## tetragonal MgCu2Ga [P4/mmm]
r²SCAN results
cell parameter a: 4.071 angstrom
unit-cell parameter c: 3.368 angstrom
ρ_calc: 6.579 g/cm^3
mean distance to the closest neighbouring atom: 2.642 angstrom
min. Ga–1NN distance: 2.642 angstrom
maximum first-shell Ga–neighbour separation r_max: 2.878 angstrom

## chalcopyrite magnesium germanium phosphide, +2% biaxial strain in the (100) plane, other dimensions held
HSE results
calculated direct band gap: 2.229 eV
strain energy: 8.427 meV/atom
mean biaxial stress (tension positive): 2.941 GPa
experiment: unstrained MgGeP2 (sphalerite, F-43m): band gap = 2.0 eV

## orthorhombic In5Sb3Te3 [Pmm2]
HISS results
calculated electronic band gap: 1.01 eV

## orthorhombic Sc3TiGa2Co6 [Immm]
r²SCAN results
ΔHf: -0.32 eV/atom

## monoclinic Ta3NbAs4Se4 [Pm]
BEEF-vdW results
electronic density of states near the Fermi level (within about 0.4 eV): 0.565 states/eV per atom

## monoclinic GaPV2O8 [C2/m], on the lattice of AlGaV2O8
HSE results
net magnetic moment μ: 0.17 μB/atom

## orthorhombic RbK3Br4F4 [Amm2]
GGA-PBEsol results
longitudinal sound speed in the polycrystalline material: 3.101 km s⁻¹
aggregate shear-wave velocity VS: 1.489 km s⁻¹
Debye temperature ΘD from the average sound velocity: 172.2 K

## tetragonal LuScTe [P4/nmm]
GGA-PBEsol results
electronic density of states near the Fermi level (within about 0.2 eV): 0.849 states/eV per atom
GH: 34.85 GPa
Hill-averaged Young's modulus: 90.74 GPa
single-crystal elastic constant C11: 99.97 GPa
single-crystal elastic constant C12: 67.98 GPa
single-crystal elastic constant C13: 57.96 GPa

## CaZnO2 [P3121]
BEEF-vdW results
lowest zone-center optical phonon frequency (negative if imaginary): 35.00 cm^-1

## tetragonal Sr2TiRuO6 [I4/m]
LDA results
calculated electronic band gap: 0.00 eV

## orthorhombic SrCaIr4Ge4 [Cmmm]
optB88-vdW results
calculated electronic band gap: 0.00 eV

## monoclinic SrSnNb2O8 [C2/m]
SevenNet-0 (machine-learned potential) results
remark: without LO-TO splitting
highest-frequency Γ mode without LO–TO splitting: 880 cm^-1

## Y2RuNi3 [R-3m]
GGA-PBEsol results
single-crystal elastic constant C33: 235.7 GPa
single-crystal elastic constant C44: 51.20 GPa
VRH Poisson's ratio: 0.341
longitudinal sound speed in the polycrystalline material: 5.115 km s⁻¹
aggregate shear-wave velocity VS: 2.511 km s⁻¹
Debye temperature ΘD from the average sound velocity: 337.9 K

## tetragonal MgAlIn2 [I-4m2], +1.5% biaxial strain in the (001) plane
HSE results
atomic volume: 22.8 Å³ per atom

## tetragonal Sr2CuZnO4 [P4/mmm], -1% biaxial strain in the (001) plane
r²SCAN results
cell parameter a: 3.739 angstrom
unit-cell parameter c: 8.932 angstrom
ρ_calc: 4.896 g/cm^3
mean distance to the closest neighbouring atom: 1.996 angstrom
min. Zn–1NN distance: 1.752 angstrom
maximum first-shell Zn–neighbour separation r_max: 1.752 angstrom

## rhombohedral Sr2TeI2 [R-3m]
rVV10 results
average electron effective mass: 0.59 m_e

## Tl2S [P-3m1]
GGA-PBEsol results
remark: doubtful: it relaxed to a cell whose proportions differ from the given one's by over 8%
calculated electronic band gap: 0.00 eV
experiment: Tl2S (R-3): band gap = 1.2 eV

## orthorhombic Mo3Ru4Al [Cmmm]
SevenNet-0 (machine-learned potential) results
lowest zone-center optical phonon frequency (negative if imaginary): 64.37 cm^-1

## tetragonal NbNiSi [P4/nmm]
WC results
electronic density of states near the Fermi level (within about 0.4 eV): 0.694 states/eV per atom

## orthorhombic MoPtNi2 [Pmm2]
SevenNet-0 (machine-learned potential) results
lowest zone-center optical phonon frequency (negative if imaginary): 79.85 cm^-1

## rhombohedral RbAg2RhF6 [R-3], +1.6% biaxial strain in the (11-20) plane
GGA-PBEsol results
atomic volume: 16.6 Å³ per atom

## Cr6Al2GaC3 [C2/m]
GGA-PBEsol results
bulk modulus: 190 GPa

## tetragonal MoRh6Al [P4/mmm]
HSE results
electronic density of states near the Fermi level (within about 0.2 eV): 0.386 states/eV per atom

## rhombohedral ScAgSSe [R-3m]
GGA-PBEsol results
single-crystal elastic constant C33: 110.9 GPa
single-crystal elastic constant C44: 37.09 GPa
VRH Poisson's ratio: 0.418